DFT results

Formula  Case  Method  Remark  Result
amorphous InGaZnO4 (cooled at 3 K/ps)  O atom (bonded to 2 In, 1 Ga and 1 Zn; 2.88 Å from the defect) at an O vacancy (charge 0; the missing O was bonded to 2 In and 1 Ga; nearest metals Ga at 1.6 Å, In at 1.8 Å, In at 2.4 Å, Ga at 3.3 Å and Zn at 3.4 Å)  r2SCAN  such values missed their lab check; a learned potential made the glass  quadrupole coupling C_Q of ¹⁷O -2.51 MHz; field-gradient asymmetry η 0.88
amorphous In-Ga-Zn oxide (In:Ga:Zn = 2:1:1)  O atom (bonded to 2 In, 1 Ga and 1 Zn at 1.84 to 2.25 Å), defect-free, quenched sample 2  HSE06 on r2SCAN geometries  such values missed their lab check; a learned potential made the glass; the sign means little, as η is near 1  quadrupole coupling C_Q of ¹⁷O -3.10 MHz